Simulation summary

Compound & Space group & System & Method & Remark & Result \\
\hline
In2Pd2Sc(0001) surface & P-3m1 & 5.5 Å film & r2SCAN meta-GGA & doubtful & density of states within about 0.2 eV of the Fermi level 0.498 states/eV per atom \\
ScAg8Zn2 & C2/m & (110) surface, 4.0 Å film & DFT-LDA & - & density of states within about 0.2 eV of the Fermi level 0.509 states/eV per atom \\
AsFe3 & P6_3/mmc & - & HSE06 hybrid DFT & - & density of states within about 0.2 eV of the Fermi level 0.291 states/eV per atom; spin polarisation near the Fermi level -27.40 %; largest spin moment on one atom 3.021 μB \\
Mn4FeNi5 & C2/m & - & GAM & - & density of states within about 0.2 eV of the Fermi level 0.823 states/eV per atom; spin polarisation near the Fermi level -64.56 %; largest spin moment on one atom 3.698 μB \\
WC-type SeZr(11-20) surface & - & 5.3 Å film & DFT (PBEsol) & - & density of states within about 0.2 eV of the Fermi level 0.939 states/eV per atom \\
MgSn2Y(100) surface & I4/mmm & 9.0 Å film & r2SCAN meta-GGA & doubtful & density of states within about 0.2 eV of the Fermi level 0.660 states/eV per atom \\
CO2Zr6(10-10) surface & P-31m & 9.7 Å film & r2SCAN meta-GGA & - & density of states within about 0.2 eV of the Fermi level 0.794 states/eV per atom \\
Ta3MoGa2C2 & P3m1 & - & AM05 & - & density of states within about 0.2 eV of the Fermi level 0.436 states/eV per atom \\
Al4Cu(110) surface & I4/mmm & 8.0 Å film & DFT-LDA & doubtful & density of states within about 0.2 eV of the Fermi level 0.337 states/eV per atom \\
CrPPd & - & thin film exposing the (10-10) face, about 11 Å thick & v2-sregTM & - & density of states within about 0.2 eV of the Fermi level 0.336 states/eV per atom; spin polarisation near the Fermi level 58.39 %; largest spin moment on one atom 3.435 μB \\
Al2CY6(111) surface & Fm-3m & 16.6 Å film & r2SCAN meta-GGA & - & density of states within about 0.2 eV of the Fermi level 0.635 states/eV per atom \\
Pd4RhY5(101) surface & P4/mmm & 6.8 Å film & vdW-DF3-opt2 & - & density of states within about 0.2 eV of the Fermi level 0.683 states/eV per atom \\